Calculated properties

PBEsol run on ordered ZnSe0.5Te0.5 (P3m1), (11-20)-oriented surface, 8.3 Å thick film finished: mean nearest-neighbour distance = 2.446 angstrom, vertical distance between the film's topmost and bottommost nuclei = 6.944 angstrom, min. internuclear distance = 2.371 angstrom
PBE run on Sr2HfO4 (Pbam), (010) surface, 10.3 Å film finished: E_vac − E_CBM = 1.54 eV